Computed values

Within r²SCAN, Cu6MnPd [Fm-3m] is found to have a total magnetic moment per atom of 0.55 μB per atom.